Calculated properties

We ran DFT (LDA) on RbKHgSb in P-6m2 (remark: doubtful: it includes the strain energy of another functional's geometry) and found that its ΔEf is -0.28 eV/atom.